Calculated properties

[r2SCAN] single Ca impurity in carbon-doped silicon oxide (SiCOH) with 25% CH₂ bridging, net charge +2, mean of per-cell minimum-energy sites (remark: this method missed its lab check; the glass is a bond-switching model): nearest-neighbour distance from Ca = 2.39 angstrom
[r2SCAN] atomic Ca incorporated interstitially in a-C:H ([H] = 36 at.%), net charge +1, mean of per-cell minimum-energy sites (remark: this method missed its lab check; the glass is a bond-switching model; charge or spin leaves the guest in some cells): nearest-neighbour distance from Ca = 2.19 angstrom